| Crystal | Symmetry | Method | Magnetization M [Bohr magnetons per atom] |
|---|---|---|---|
| Rb2Te2 | P-62m | r2SCAN+rVV10 | 0.0 |